Calculated properties

crystal  case  functional  remark  ¹⁷O C_Q [MHz]
amorphous InGaZnO4 cooled from the melt at 270 K/ps  O atom (bonded to 2 Ga and 1 Zn; 2.95 Å from the defect) at an O vacancy holding two H (charge 0; as two H on metals; the missing O was bonded to 2 Ga and 1 Zn; nearest metals Zn at 1.8 Å, Ga at 2.0 Å, Ga at 2.2 Å, In at 3.6 Å and Zn at 3.7 Å)  HSE06 on r²SCAN geometries  such values missed their lab check; a learned potential made the glass; includes a lasting rearrangement of the glass  -5.21